First-principles data

crystal  system  theory  remark  peak energy of the O K-edge absorption (5th of 5 peaks) [eV]
amorphous Ga-Zn oxide (Ga:Zn = 1:1)  O atom (neighbours Ga at 1.87 Å (which has 4 O), Zn at 1.90 Å (3 O), Zn at 1.97 Å (4 O), Zn at 2.15 Å (4 O); 2.75 Å from the defect) at an O vacancy (charge +2; the missing O was bonded to 4 Zn; nearest metals Zn at 2.3 Å, Zn at 2.5 Å, Zn at 2.7 Å, Zn at 2.7 Å and Ga at 3.3 Å), 1 eV broadening, energy scale calibrated to ZnO's measured peak  r²SCAN with half a core hole  such values missed their lab check; a learned potential made the glass  543.9
a-InGaZnO (In:Ga:Zn = 4:2:3)  O atom (neighbours In at 2.06 Å (which has 5 O), In at 2.15 Å (6 O), In at 2.25 Å (5 O)), defect-free, melt-quenched sample 6, broadened by 1 eV, energy scale aligned to the experimental peak of ZnO  LAK with a full core hole on r²SCAN geometries  such values missed their lab check; a learned potential made the glass  547.3